Calculated properties

Compound & Space group & System & Method & N(E) within ~0.4 eV of E_F [states/eV per atom] \\
\hline
Pd-Co-Cu-In compound Pd2CoCuIn8 & I4/mmm, #139 & - & r2SCAN+rVV10 & 0.428 \\
CaRh2GeP & I4mm & neutral P-on-Ge antisite, 25-atom cell & LAK & 0.484 \\